[r2SCAN+rVV10] Li2PbZn3Cl12 (lithium lead zinc chloride) (P2/m), (001) face: ionization potential (semilocal DFT) = 7.92 eV, electron affinity χ from a semilocal functional = 6.51 eV
[r2SCAN+rVV10] As2O6Pb (0001) surface (P-31m): ionization potential (semilocal DFT) = 5.30 eV, electron affinity χ from a semilocal functional = 2.13 eV
[r2SCAN+rVV10] B3Li4N3Te2 (0001) surface (P321): ionization potential (semilocal DFT) = 4.12 eV, electron affinity χ from a semilocal functional = 1.18 eV
[r2SCAN+rVV10] ClKO3S (001) surface (P2_1/m): ionization potential (semilocal DFT) = 7.59 eV, electron affinity χ from a semilocal functional = 2.58 eV
[r2SCAN+rVV10] MgGa2Se4 (magnesium gallium selenide) (I-42m), (101) face: ionization potential (semilocal DFT) = 6.43 eV, electron affinity χ from a semilocal functional = 4.66 eV
[r2SCAN+rVV10] O6TeW (10-11) surface (R-3), atoms: as cut: ionization potential (semilocal DFT) = 6.06 eV, electron affinity χ from a semilocal functional = 3.57 eV
[r2SCAN+rVV10] Ga2HgS3Se (001) surface (P2): ionization potential (semilocal DFT) = 6.85 eV, electron affinity χ from a semilocal functional = 5.15 eV
[r2SCAN+rVV10] chalcopyrite As2SiZn (110) surface (I-42d): ionization potential (semilocal DFT) = 5.19 eV, electron affinity χ from a semilocal functional = 3.88 eV
[r2SCAN+rVV10] MgSnI4 (magnesium tin iodide) (P-3m1), (0001) face: ionization potential (semilocal DFT) = 5.64 eV, electron affinity χ from a semilocal functional = 3.22 eV
[DFT (r2SCAN)] ordered Ge0.1Si0.9C (100) surface (Cm): ionization potential (semilocal DFT) = 5.62 eV, electron affinity χ from a semilocal functional = 3.01 eV
[r2SCAN+rVV10] PaON (P4/nmm), (101) surface: ionization potential (semilocal DFT) = 5.42 eV, electron affinity χ from a semilocal functional = 3.47 eV
[r2SCAN+rVV10] Al3As3BeI2 (010) surface (C222_1): ionization potential (semilocal DFT) = 5.28 eV, electron affinity χ from a semilocal functional = 3.12 eV
[r2SCAN+rVV10] perovskite HgO3Ti (01-15) surface (R-3c): ionization potential (semilocal DFT) = 6.27 eV, electron affinity χ from a semilocal functional = 4.44 eV
[r2SCAN+rVV10] PbLaBiO6 (lead lanthanum bismuth oxide) (P312), (11-22) face: ionization potential (semilocal DFT) = 6.89 eV, electron affinity χ from a semilocal functional = 4.76 eV
[r2SCAN+rVV10] GeS6Sn2 (0001) surface (P-31m): ionization potential (semilocal DFT) = 6.93 eV, electron affinity χ from a semilocal functional = 5.41 eV
[r2SCAN+rVV10] SrHgP2S6 (P312), (11-20) surface, atoms: as cut: ionization potential (semilocal DFT) = 6.38 eV, electron affinity χ from a semilocal functional = 4.60 eV